Computed values

compound, case, method, remark, result
clean molybdenum (110) surface, "reaction InCp → In* + C5H5* (InCp = (cyclopentadienyl)indium) at a full inhibitor layer of (dimethylamino)trimethylsilane (bound by SiMe3(NMe2) → SiC5H14N* + ½ H2; 2.0 per nm²), 1.54 nm² cell", r2SCAN+rVV10, "not checked against measurements; a higher saddle may lie on the way; from a constrained structure, not a true saddle; the inhibitors move aside, over an unknown barrier; the top may be a constrained point on the way into the layer", "TS energy relative to separated reactants 0.06 eV; transition-state energy difference between the inhibited and uninhibited surfaces (inhibited − uninhibited, each at its best site) 2.65 eV"
rutile SnO2(110) terminated by 4.7 terminal and 4.7 bridging OH groups per nm², "reaction O-H* + MoCl5 → O-MoCl4* + HCl at a full inhibitor layer of (dimethylamino)trimethylsilane (bound by SiMe3(NMe2) + H* → SiC3H9* + C2H7N; 2.3 per nm²), 1.29 nm² cell", HSE06-D3(BJ)//r2SCAN+rVV10, "not checked against measurements; a higher saddle may lie on the way; from a constrained structure, not a true saddle; sensitive to the slab's thickness", "TS energy relative to separated reactants 1.34 eV; activation barrier relative to the adsorbed state 1.86 eV; transition-state energy difference between the inhibited and uninhibited surfaces (inhibited − uninhibited, each at its best site) 2.87 eV"